Simulation summary

HSE06 on r2SCAN+rVV10 geometries predicts that Y/P co-substituted Pca2₁ HfO2 (Y on 3.12% of cation sites, P on 3.12% of cation sites) (zero pressure, single Hf30YPO64 SQS realization, lowest switching path found with all atoms free to move independently, 32 f.u.) (remark: not checked against measurements; its saddle is one of uniform reversal) has a switching barrier E_b of 25.9 meV per formula unit.
DD-PBE0 on HSE06 geometries predicts that Be on Al's site next to Mg on Al's site in wurtzite AlN (P63mc) (charge 0, spin 1, about C1 symmetry, nucleus: Al with 4 N at 1.87 to 1.90 Å, 1.88 Å from the atom with the most spin) has an e²qQ/h of ²⁷Al of 4.73 MHz and a Voronoi spin population of the atom of -0.001 electrons.
transition-state theory on PBEsol gives one In adatom at the triangular-microfaceted B step of the Rh(111) surface (remark: the same calculation in r2SCAN+rVV10 missed its lab check on barriers) a periphery-diffusion hopping rate per path along the foot of the step at 25 °C of 1.2e+06 s⁻¹, a periphery-diffusion hopping rate per path along the foot of the step at 100 °C of 2.1e+07 s⁻¹, a periphery-diffusion hopping rate per path along the foot of the step at 250 °C of 5.4e+08 s⁻¹ and a periphery-diffusion hopping rate per path along the foot of the step at 400 °C of 3.2e+09 s⁻¹.
ωB97X-D3(BJ) gives gaseous Rh(CH3CH2O)Cl2 an electric dipole magnitude of 3.29 D.
r²SCAN predicts that vacancy-assisted diffusion of substitutional Fe on B sites in zinc-blende boron nitride (path: the lowest for long-range travel, charge -3) (remark: not checked against measurements) has a migration barrier of 4.55 eV, an activation volume for migration (positive when the barrier increases with pressure) of 1.9 Å3, a strain derivative of the migration barrier for biaxial strain in the (001) plane (tensile positive), minimum over orientations of -194 meV/%, a strain derivative of the migration barrier for biaxial strain in the (001) plane (tensile positive), maximum over orientations of 136 meV/%, a smallest signed change in migration barrier per unit tensile strain over all orientations, uniaxial stress along [110] of -197 meV/% and a maximum strain derivative of the migration barrier over orientations, uniaxial stress along [110] (tensile strain positive) of 96 meV/%.
r2SCAN+rVV10 gives In-doped polar orthorhombic HfO2 (Pca2₁) with In on 6.25% of cation sites and charge-compensating vacancies on 1.56% of O sites ((001)-oriented film at 0% epitaxial strain, biaxial, one Hf30In2O63 special quasirandom structure, uniform switching through the Pbcm phase, oxygen ions passing through the cation planes) (remark: not checked against measurements) a switching barrier E_b of 181.1 meV per formula unit, an energy offset of the reversed-polarization state from the starting state, without dopant migration of 11.8 meV per formula unit and a ferroelectric polarization P_s along c, half of the total reversal 2P_s of 68.3 μC cm⁻².
r²SCAN gives a Zn atom (with a share of the trapped electrons; neighbours O at 1.93, 2.05 and 2.25 Å; nearest metal Zn at 2.44 Å; 1.53 Å from the defect) at an O vacancy (charge 0; the missing O was bonded to 1 In and 3 Zn; nearest metals Zn at 1.5 Å, Zn at 2.0 Å, Zn at 2.4 Å, In at 2.5 Å and Zn at 3.1 Å) in In-Zn-O in the amorphous phase (In:Zn at. ratio 1:5) (remark: such values missed their lab check; a learned potential made the glass; the sign means little, as η is near 1) a QCC C_Q for Zn-67 of 23.0 MHz and a quadrupolar asymmetry parameter η_Q of 0.96.
ωB97M-V with measured sublimation enthalpies and rev-vdW-DF2's formation energy of the solid gives the reaction MoI4(g) + 6 Si2Cl6(g) → MoSi2(s) + 6 SiCl4(g) + 4 SiCl3I(g) (remark: this method missed its lab check) a reaction enthalpy at 298 K of -5.21 eV.
r2SCAN molecular dynamics gives one impact of a neutral 5 eV H atom on bare a-InGaZnO4 surface (θ_i = 0°, aimed at a spot 0.1 Å from the highest-lying In atom, trajectory line 1.69 Å from O lying at the top and 0.10 Å from In lying 1.2 Å below the top, T = 0 K, depth counted down from the host's highest atom, negative above it) (remark: one trajectory, not a mean; a learned potential made the glass) a kinetic energy (KE) of the bombarding particle after 12.4 fs of 4.84 eV, a kinetic energy (KE) of the bombarding particle after 14.5 fs of 4.81 eV and a kinetic energy (KE) of the bombarding particle after 16.6 fs of 4.75 eV.
PBEsol gives randomly placed Ru atoms on Al sites in Al (Fm-3m) (2.9 per 100 lattice sites) a density of states at the Fermi level of 0.39 states/(eV atom).
G0W0@ωB97X-D3(BJ)//ωB97X-D3(BJ) predicts that gaseous GaMeI2 (name: diiodo(methyl)gallium) (remark: not checked against measurements) has a binding energy of occupied level 8, counted from the highest, with levels of like energy grouped of 14.8 eV, a binding energy of occupied level 9, counted from the highest, with levels of like energy grouped of 20.7 eV, a binding energy of occupied level 10, counted from the highest, with levels of like energy grouped of 21.5 eV, a binding energy of occupied level 11, counted from the highest, with levels of like energy grouped of 22.5 eV and a binding energy of occupied level 12, counted from the highest, with levels of like energy grouped of 27.1 eV.
detailed balance with unit sticking on rev-vdW-DF2 predicts that Ni(CH2CHCH2)2 adsorbed on the (10-11) facet of Ni2Al3 with Al as the terminating layer (remark: this method missed its lab check on binding energies; some starts fell apart, so it may be short-lived) has a log10 k_des (s⁻¹) at 200 °C of -18.1, a log10 k_des (s⁻¹) at 300 °C of -12.0 and a log10 k_des (s⁻¹) at 400 °C of -7.8.